With DFT (PBEsol), we obtain for Ca2Pd3Si (space group R-3m) a phonon-limited resistivity at 300 K of 12.2 μΩ cm.